Computed values

* CaHOF in Pmn21: r2SCAN meta-GGA cell volume per atom 12.1 A^3/atom
* orthorhombic CaTl$_2$O$_4$ in No. 63, $\mathrm{Ge_{Tl}}$, 1 out of 12: r2SCAN meta-GGA lattice parameter a 3.325 Å, length of lattice vector b 11.01 Å, lattice parameter c 10.49 Å, avg. dopant–NN distance (6 neighbors) 1.958 Å, per-atom volume change ΔV/V$_0$ -1.026 %
* TiGe3O8 in P2/m, neutral Ge vacancy (site 1 of 2), 48-atom cell, from the pure elements: r2SCAN meta-GGA defect formation enthalpy ΔH$_f$ 11.91 eV
* HfTaS₃Se in Pm: optB88-vdW calculated band gap E$_g$ 0.00 eV
* rhombohedral germanium telluride, $\mathrm{Nb_{Ge}}$, 1 out of 27: HSE06 hybrid DFT lattice parameter a 4.171 Å, lattice parameter c 11.04 Å, avg. dopant–NN distance (6 neighbors) 2.944 Å, per-atom volume change ΔV/V$_0$ -0.625 %
* monoclinic Sn$_2$SSe$_3$ in No. 8, ultrathin sheet, 1L: rVV10 (remark: doubtful) electron affinity 5.47 eV
* AgAu5O4 in C2/m: r2SCAN meta-GGA density of states within about 0.4 eV of the Fermi energy 0.391 states/eV per atom, alloy formation enthalpy from the R$\bar{3}$m parent compounds Ag$_3$O$_2$ and Au$_3$O$_2$ -20.68 meV per atom
* tetragonal Y$_5$Pt$_2$Ag in No. 140, neutral $\mathrm{Y_{Ag}}$, supercell size: 32 atoms: r2SCAN meta-GGA density of states within about 0.4 eV of the Fermi energy 0.971 states/eV per atom
* tetragonal Mn$_3$Fe$_3$PtNi in No. 99: r2SCAN meta-GGA (remark: doubtful: the cell isn't fully relaxed) density of states within about 0.4 eV of the Fermi energy 0.637 states/eV per atom, near-E$_F$ spin polarization -54.40 %, maximum site-projected spin moment 3.753 Bohr magnetons
* monoclinic MgAu$_3$Cu in No. 15, $\mathrm{Sn_{Mg}}$, 1 out of 6: OFR2 (remark: doubtful: it includes the strain energy of another functional's geometry) substitution energy 1.24 eV
* hexagonal Zr$_4$GaN$_3$ in No. 194, neutral $\mathrm{V_{Zr}}$ (3-fold site), 48-atom host supercell, chemical potentials taken from the elemental phases: SevenNet-l3i5 (machine-learned potential) defect formation enthalpy ΔH$_f$ 2.93 eV
* TiMo2AlC2 in P63/mmc, Pb substituting for Mo, 1 in 16: HSE06 hybrid DFT substitution energy 5.65 eV
* rhombohedral MnFeBr$_4$ in No. 166: r2SCAN meta-GGA maximum site-projected spin moment 4.598 Bohr magnetons
* tetragonal ZrVPt$_6$ in No. 123, neutral $\mathrm{Pt_{Zr}}$, 32-atom host supercell, chemical potentials taken from the elemental phases: PET-OMat-S (machine-learned potential) defect formation enthalpy ΔH$_f$ 3.51 eV
* Mg2NiCu in Fm-3m: optB88-vdW density of states within about 0.4 eV of the Fermi energy 0.433 states/eV per atom
* Zr2IrCo in P4/mmm, Nb substituting for Zr, 1 in 16: r2SCAN meta-GGA (remark: not the ground state) lattice parameter a 4.570 Å, lattice parameter c 3.299 Å, avg. dopant–NN distance (8 neighbors) 2.781 Å, per-atom volume change ΔV/V$_0$ -0.639 %